{"formula": "CaTaP2", "sg": "R-3m", "xc": "PET-OMAD-S (machine-learned potential)", "frequency of the lowest Γ-point optical mode (negative values denote imaginary frequencies) [cm^-1]": 142.9}